Within DD-PBE0 on HSE06 geometries, a molybdenum interstitial (Mo_i) in 4H-carborundum (4H polytype, charge +1, spin 1/2, about C3v symmetry, nucleus: Si with 4 C at 1.83 to 1.88 Å, 3.99 Å from the atom with the most spin, mean of 3 alike) (remark: the isotropic part lacks core polarization) is found to have a Fermi-contact hyperfine coupling a for silicon-29 of 3.29 MHz and a silicon-29 dipolar hyperfine coupling constant (A∥ − A_iso)/2 of -0.28 MHz.